We ran r²SCAN+rVV10 on a surface Si atom (bonded to 3 O, and to S of the adsorbate; 1.7 Å below the adsorbate-free surface's top heavy atom) beside the adsorbed product of the step OH* + EtSH → SEt* + H2O on a-SiO2 (4.1 OH/nm²) (θ = 0.69 nm⁻²) (remark: one small patch, and a learned potential made the glass; the surface is metastable, as it has a lower form; the product may have lower forms) and found that its minimum bond distance r_min(Si–O) is 1.61 angstrom, its length of the longest silicon–oxygen bond is 1.65 angstrom and its length of the Si-S bond to the adsorbed species is 2.10 angstrom.
When a Si atom (bonded to 3 O and C) of gaseous trimethoxy(methyl)silane (SiMe(OMe)3) (isolated molecule) is calculated with r²SCAN+rVV10, the minimum bond distance r_min(Si–O) is 1.63 angstrom, the length of the longest silicon–oxygen bond is 1.64 angstrom and the bonded Si–C distance is 1.85 angstrom.